DFT results

reactant complex of the gas-phase ligand exchange Cu(dmap)2 + AlCl3 → Cu(dmap)Cl + Al(dmap)Cl2, doublet; dmap: 1-dimethylamino-2-propoxide; ωB97X-D3(BJ); Al-O distance (bond that the reaction forms) 1.79 Å; Al-O Mayer bond order (bond that the reaction forms) 0.75
product complex of the gas-phase ligand exchange Ti(CH3CH(CH3)O)4 + Al(CH3)3 → Ti(CH3CH(CH3)O)3(CH3) + Al(CH3CH(CH3)O)(CH3)2, singlet; ωB97X-D3(BJ); Al-O distance (bond that the reaction forms) 1.82 Å; Al-O Mayer bond order (bond that the reaction forms) 0.61
transition state of the gas-phase ligand exchange Pt(acac)2 + AlI3 → Pt(acac)I + Al(acac)I2, singlet path; acac: acetylacetonate; ωB97X-D3(BJ); Al-O distance (forming bond) 1.86 Å; Al-O Mayer bond order (forming bond) 0.64